Simulation summary

hybrid DFT (HSE06) predicts that O vacancy with 2 added H atoms near the amorphous SiO2/amorphous InGaZnO4 interface (depth in a-SiO2 = 5.6 Å, relative to interface 1) (remark: one site in one model; the passivant doesn't stay bonded at the defect) has a total spin magnetization in charge state +3 of 1 μB and a Hirshfeld spin on the main spin-bearing atom, Si, q = +3 of 0.70 μB.
hybrid DFT (HSE06) predicts that a Si dangling bond back-bonded to three O atoms near the interface of SiO2 on the polar (0001) and (000-1) faces of 4H-SiC (4.6 Å into the amorphous SiO2 from interface 1, the Si face (0001) of 4H-SiC against SiO2) (remark: one site in one model) has a total spin magnetization in charge state +1 of 0.00 μB, a d(Si–O), shortest bond of the Si atom, q = +1 of 1.558 Å and an IAO charge of the Si atom, charge state +1 of 1.84 e.
hybrid DFT (HSE06) predicts that a Si vacancy near the interface of SiO2 on Si(001) under 1.5% biaxial tension (2.1 Å into the Si from interface 1, at a site bonded to 4 Si) (remark: one site in one model; the defect moves or rebonds away from this site) has a total spin magnetization in charge state +2 of 0.00 μB and a nearest Si–Si spacing across the vacancy for q = +2 of 2.40 Å.